compound, symmetry, system, functional, remark, work function φ [eV]
SrMg2PtGe, I4mm, "(100) facet, thickness t = 6.6 Å", r2SCAN, -, 3.35
TaMn2S6, -, 2D sheet, r2SCAN, -, 5.35
Ni3Ge, I4/mmm, "(100) facet, thickness t = 9.0 Å", HSE06, -, 4.73
Ni4Zn, I4/m, "(110) facet, thickness t = 3.9 Å", PBEsol, -, 4.55
Zr3Rh2PdAl3, P-62m, "(10-10) facet, thickness t = 6.2 Å", HSE06, -, 3.61
Ca3Zn2Si4, C2/m, "(110) facet, thickness t = 7.7 Å", HISS, -, 3.57
PdAu6In2, C2/m, "(010) facet, thickness t = 6.2 Å", PBEsol, -, 4.84
InGeTe3, P2_1/m, "(010) facet, thickness t = 10.6 Å", SOGGA, -, 4.96
ZrSnTe4, -, 2D sheet, PBEsol, -, 5.22
fluorite-type AuGa2, -, "(111) facet, thickness t = 10.5 Å", LDA, -, 4.53
Sr5O4, I4/m, "(101) surface, 8.8 Å film", r2SCAN+D3(BJ)-ATM, -, 2.79
Zr4CuAs, P4/mcc, "(101) facet, thickness t = 8.3 Å", N12, -, 3.25
Zr2PdAl, -, "(110) film, about 11 Å thick, with Ga for the outermost Al", r2SCAN, -, 3.86
Cu2NiO3, Pmmn, "(010) facet, thickness t = 14.0 Å", PBEsol, not the ground state, 4.82
Sc2HfB6, P6/mmm, "(10-10) facet, thickness t = 14.1 Å", PBEsol, -, 3.70
Mg3RhAg2, P-3m1, "(10-10) surface, 7.8 Å film", HISS, -, 3.81
SrRuGe3, I4mm, "(100) facet, thickness t = 8.9 Å", r2SCAN, -, 3.73
MgYNi2Si2, P-3m1, "(10-10) surface, 10.5 Å film", PBEsol, -, 4.74
Nb2CSi, P63/mmc, "(11-20) surface, 6.4 Å film", r2SCAN, -, 3.96
Hf5NbFe4, P4/mmm, "(101) surface, 12.2 Å film", HSE06, -, 3.83
Ac2SiBr2, -, "neutral actinium vacancy in a sheet, supercell size: 35 atoms", r2SCAN, doubtful, 4.71
Pt2PdSn6, P-3m1, "(10-10) facet, thickness t = 15.7 Å", LDA, -, 4.60
Ti4SiC2Sb, P-6m2, "(11-20) facet, thickness t = 7.8 Å", r2SCAN+SOC, -, 3.79
Sc2SbSe, P-6m2, "(11-20) facet, thickness t = 5.9 Å", r2SCAN+SOC, -, 3.90